First-principles data

According to r2SCAN+rVV10, ZrO2, tetragonal, S.G. P42/nmc, cation sites 6.25% Mg and 12.5% Ta (zero external stress, random alloy modelled by one Zr26Ta4Mg2O64 SQS) has a mean net Bader charge of Ta of 3.03 e, a mean net Bader charge of Zr of 2.69 e, a mean net Bader charge of Mg of 1.77 e and a mean net Bader charge of O of -1.34 e.
At the HSE06 level, a substitutional N impurity at the O site paired with a substitutional F impurity at the O site in anatase TiO2 (space group I41/amd, tetragonal) (charge +1, spin 1/2, about Cs symmetry, nucleus: Ti with 4 O at 1.85 to 1.93 Å, 1 N at 2.00 Å and 1 F at 2.26 Å, 2.0 Å from the atom with the most spin) (remark: this charge is never the stable one) shows a principal value of A(⁴⁷Ti) with the smallest magnitude of 4.60 MHz, an intermediate-magnitude principal value of the ⁴⁷Ti hyperfine tensor of 4.72 MHz, a principal titanium-47 hyperfine parameter of greatest magnitude of 5.42 MHz and a core-polarization contribution to the ⁴⁷Ti isotropic hyperfine coupling of -1.48 MHz.
According to RPBE on r2SCAN geometries, Ge diffusion by exchange with a vacancy in RhAl (space group Pm-3m, cubic) (substitutional on the Rh site, paired with V_Rh) (remark: not checked against measurements) has a solute–vacancy binding enthalpy at 0 K (positive when the pair is bound) of 0.10 eV.
According to CCSD(T)//ωB97X-D3(BJ), gaseous CrO2H(NMe2) (name: (dimethylamido)hydridodioxochromium) (remark: not checked against measurements) has a vertical electron detachment energy of the anion of 2.84 eV.
According to r2SCAN+rVV10, Lu substituting for Hf at the 180° domain wall on (010) in ferroelectric orthorhombic (Pca2_1) Hf0.5Zr0.5O2 (Pbca-type DW (tetragonal-mode reversal, no polar-layer shift), alternating (001) cation planes, charge state -1, defect site (0, 0, 0) of the nonpolar parent, 53 Å² of DW per defect) (remark: not checked against measurements; uncorrected for its images' field, which can attract the wall) has a domain-wall binding energy of the defect (positive = bound) of 0.035 eV and a magnitude of ΔE between the domains on either side of the wall of 0.000 eV.
At the PBEsol ΔSCF on r2SCAN+rVV10 geometries level, a surface O atom (bonded to 2 Hf, and to Si of the adsorbate; 0.1 Å above the adsorbate-free surface's top heavy atom) beside reacted SiI4 (split into I3Si (on Hf and O) and I (on Hf)) on bare m-HfO2(-111) surface (coverage 0.76 × 10¹⁴ cm⁻²) (remark: its lab check passed, but had no case like this; other products may be lower) shows an E_B(O 1s) (adsorbate-free surface E_vac = 0, calibrated to one experimental line) of 536.85 eV and an O 1s CLS relative to the substrate component of 1.20 eV.
At the HSE06-D3(BJ)//r2SCAN+rVV10 level, the reaction Zr* + 4 F* + 4 C2H6(g) → Zr vacancy + Zr(C2H5)4(g) + 4 HF(g) at a top Zr atom (originally bonded to 6 F; already out on the surface, 6.4 Å from its lattice site) on fluorinated monoclinic ZrO2(-111), with 18.0 F per nm² (in a rebuilt form of the surface, 1.33 nm² cell) (remark: r2SCAN+rVV10 missed its lab check on which materials etch; the surface has many rebuilt forms, and lower ones may exist; the surface is metastable, as it has a lower form) shows an energy of the overall reaction per atom removed of 12.30 eV.
According to r2SCAN-D4/SMD//B3LYP-D4, the solution-phase oxidation by HO2⁻ of the Ge–Sn linkage in GeF3–SnH3 (a cluster mimicking GeSn, with water as solvent) (with 3 extra water molecules treated explicitly, 1 mol L⁻¹ etchant, oxidation via a multistep mechanism) (remark: this method missed its lab check; no saddle was found, so a constrained structure stands in for it) has a G(TS2) − ΣG(isolated reactants) for the Ge–O bond-forming step at 25 °C of 18.5 kJ mol⁻¹.
According to r2SCAN on r2SCAN+rVV10 geometries, the reaction Se-Se + HCl → Se-Cl + H-Se of one molecule with one Se-Se bond in amorphous GeSe2 (at one 2.4 Å bond picked for a low transition state, with the attacked Se bonded to 1 Ge and 1 Se, and the leaving Se to 1 Ge and 1 Se at an angle of 94° to the bond) (remark: not checked against measurements; a learned potential made the glass) has a reactant complex energy with respect to the isolated molecule and the empty glass of 0.41 eV.
At the harmonic transition-state theory on optB88-vdW//rev-vdW-DF2 level, the splitting of surface-bound N(CH3)2 into surface-bound CH3NCH2 and one hydrogen adatom on the molybdenum/silicon-terminated (110) face of tetragonal MoSi2 (remark: the same calculation in rev-vdW-DF2 missed its lab check on barriers) shows a log10(k_f/s⁻¹) at 200 °C of 3.2, a log10(k_f/s⁻¹) at 300 °C of 4.7, a log10(k_f/s⁻¹) at 400 °C of 5.8 and a log10 k_b (s⁻¹ per site, unit coverages) at 300 °C of 2.5.
According to LAK on r2SCAN geometries, an H atom (of a hydroxyl; nearest O at 1.032 and 1.50 Å; its O has In at 2.18 Å (which has 5 O), In at 2.26 Å (6 O), In at 2.26 Å (6 O)) at interstitial H (charge +1; as a hydroxyl; nearest metals In at 2.4 Å, Zn at 2.5 Å, In at 2.6 Å, In at 2.7 Å and In at 3.0 Å) in amorphous 5:1:6 indium-gallium-zinc oxide (remark: such values missed their lab check, which had only other elements; a learned potential made the glass) has a ²H NMR quadrupolar coupling parameter C_Q of 0.122 MHz and an asymmetry parameter of the nuclear quadrupole interaction of 0.15.
At the r2SCAN ΔSCF level, a substitutional Re impurity at the W site paired with a substitutional N impurity at the Se site in 2H-WSe2 (2H polytype, at the measured lattice, charge 0, atom: W with 1 N at 2.02 Å and 5 Se at 2.54 to 2.55 Å, 2.0 Å from the defect) (remark: such values missed their lab check, which had only other elements) shows a W 4f core-level binding energy shift from the defect-free crystal of 0.18 eV, an initial-state term of ΔE_B(W 4f) (defective minus perfect crystal) of 0.14 eV and a core-hole screening component of the tungsten 4f XPS chemical shift vs. the defect-free crystal of 0.04 eV.
According to PBEsol ΔSCF on r2SCAN+rVV10 geometries, a C atom (bonded to 3 H and C) of intact adsorbed EtSH on clean (1-102)-oriented α-Al2O3 surface (coverage 0.82 × 10¹⁴ cm⁻²) (remark: not checked against measurements; at best metastable, as a reacted form is lower) has an E_b(C 1s) − E_b(1s of C bonded to 3 H and C in gaseous EtSH) of -0.41 eV.
According to transition-state theory on r2SCAN+rVV10 with PBEsol's prefactor, a single Pd atom adsorbed on Ti(0001) (remark: this method missed its lab check on barriers) has a surface-diffusion hop rate per path, lowest-barrier direction, 25 °C of 7.3e+09 s⁻¹, a surface-diffusion hop rate per path, lowest-barrier direction, 100 °C of 2.4e+10 s⁻¹ and a surface-diffusion hop rate per path, lowest-barrier direction, 250 °C of 9e+10 s⁻¹.
At the LAK on r2SCAN geometries level, a Ga atom (bonded to 5 O; 3.94 Å from the defect) at an O vacancy holding one H (charge +1; as H on metal; the missing O was bonded to 1 In and 2 Ga; nearest metals Ga at 1.9 Å, In at 2.2 Å, Ga at 2.3 Å, Ga at 3.1 Å and Ga at 3.7 Å) in a-InGaO (In:Ga = 1:2) (remark: such values missed their lab check; a learned potential made the glass) shows a quadrupole interaction constant C_Q of the ⁷¹Ga nucleus of 16.9 MHz.
According to LAK with a full core hole on r2SCAN geometries, an O atom (of a hydroxyl; neighbours Ga at 1.91 Å (which has 4 O), Zn at 2.23 Å (5 O), In at 2.30 Å (6 O); H at 1.012 Å; 1.01 Å from the defect) at interstitial H (charge +1; as a hydroxyl; nearest metals Ga at 2.2 Å, Zn at 2.4 Å, Zn at 2.6 Å, Ga at 2.9 Å and In at 2.9 Å) in amorphous 2:1:3 indium-gallium-zinc oxide (1 eV broadening, energies calibrated against the measured ZnO peak) (remark: such values missed their lab check; a learned potential made the glass) has an oxygen K-edge XAS onset (0.25 Mb cross-section threshold) of 533.63 eV, a normalized first moment of the O K-edge XAS spectrum over 528–548 eV of 539.54 eV, a photon energy of the 1st of 3 absorption maxima at the oxygen K edge of 536.6 eV, an energy of the 2nd of 3 peaks in the O K-edge XANES of 539.2 eV and an O K-edge absorption peak energy (3rd of 3 peaks) of 545.6 eV.
According to r2SCAN on r2SCAN+rVV10 geometries, an F atom (in F5W; bonded to W, and to Zn of the surface) of the adsorbed product of the step WF6 → WF5* + F* on adsorbate-free wurtzite-type ZnO(10-10) (coverage 0.75 × 10¹⁴ cm⁻²) (remark: the product may have lower forms; less sure, as electrons probably drifted into a level that the hole pulls down) has a QTAIM charge of F in the presence of the core hole, including the hole's charge of 0.00 e and a gain in QTAIM electron population of the adsorbate due to the core hole (exaggerates the charge transfer) of 0.25.
According to r2SCAN+rVV10 on rev-vdW-DF2 geometries, an ordered monolayer of the sulfonic acid C10H5F17O3S (R-SO3H → RSO3* + H*, R = 1H,1H,2H,2H-perfluorodecyl, H* on a surface anion) on clean (001) surface of monoclinic ZrO2 (1.86 molecules per square nanometre, with 1 in the computational cell) (remark: this kind of calculation missed its lab check; such changes were mostly too negative; the surface may rebuild to a lower form; includes a rearrangement of the surface) has a work function change upon coating (vacuum level shift, no band bending) of -0.30 eV.
At the ωB97M-V//ωB97X-D3(BJ) level, the gas-phase protolysis Ti(N(CH3)2)3Cp + N2H4 → Ti(N(CH3)2)3(NH2NH) + CpH shows an Eckart-barrier tunneling enhancement factor at the highest saddle point at 100 °C of 4.9, an Eckart-barrier tunneling enhancement factor at the highest saddle point at 200 °C of 2.5, an Eckart-barrier tunneling enhancement factor at the highest saddle point at 300 °C of 1.9 and an Eckart-barrier tunneling enhancement factor at the highest saddle point at 400 °C of 1.6.
According to DD-r2SCAN, As on Si's site next to Ti on Si's site in 4H-SiC (space group P63mc) (in its lowest form at each charge) (remark: the pair may not be bound; not checked against measurements) has a (+1/0) charge transition level above the VBM of 2.63 eV, a pressure coefficient of the energy separation from the VBM up to the (+1/0) level of 12 meV/GPa and a pressure dependence of the (+1/0) level depth below E_C, d(E_C − E_T)/dP of -9 meV/GPa.
At the PBEsol on HSE06 geometries level, a substitutional vanadium impurity at the Hf site in HfSiO4 (space group I41/amd, tetragonal) (charge -1, spin 1, about Cs symmetry, nucleus: V with 7 O at 2.01 to 2.28 Å, part of the defect and with the most spin) shows a spin-up minus spin-down electron count in the atom's Voronoi cell of 1.863 electrons.
According to rev-vdW-DF2, gaseous Tb(C5H4SiMe3)3 (C5H4SiMe3 has SMILES C[Si](C)(C)c1cc[cH-]c1) (from the crystal with space group Pbca, 8 formula units per primitive cell) has a total dipole moment μ_tot of 0.41 D and a mean bond length ⟨d(Tb–C)⟩ of 2.699 angstrom.
According to optB88-vdW//rev-vdW-DF2, the reaction AlH2(dmap)* → AlH2* + dmap* on Ni(111) (dmap: 1-dimethylamino-2-propoxide) (remark: the same calculation in rev-vdW-DF2 missed its lab check; only an estimate, as no saddle converged; a reactant or product has no intact minimum; further bonds break past the saddle) has a forward barrier E_a,fwd, referenced to the adsorbed reactant of 1.66 eV and an apparent activation energy relative to the gas-phase reactant of -0.71 eV.
According to HSE06, Rh on Ga's site in zinc-blende GaAs (space group F-43m) (in its lowest form at each charge) has a ΔE_f (q = +1, E_F = E_VBM) at a hydrostatic volume change ΔV/V_0 = -1.5% of -21 meV, a ΔE_f (q = +1, E_F = E_VBM) at a hydrostatic volume change ΔV/V_0 = +1.5% of 20 meV, a change in defect formation energy at -2% biaxial strain in the (001) plane, most favorable orientation, charge state +1, Fermi level at the VBM of -79 meV, a change in defect formation energy at +2% biaxial strain in the (001) plane, most favorable orientation, charge state +1, Fermi level at the VBM of 96 meV, a ΔE_form (-1% strain, uniaxial stress ∥ [110], q = +1, E_F at VBM, most stable orientation) of 31 meV and a ΔE_form (+1% strain, uniaxial stress ∥ [110], q = +1, E_F at VBM, most stable orientation) of -10 meV.